DFT results

Formula; Method; Remark; log10(k_rev/s⁻¹) at 300 °C, per site at unit coverages
the reaction SiH2CH3* → SiHCH3* + H* on Si-terminated TaSi2(10-12); harmonic transition-state theory on optB88-vdW//rev-vdW-DF2; "the same calculation in rev-vdW-DF2 missed its lab check on barriers; the surface itself rearranges; further bonds break past the saddle"; 8.8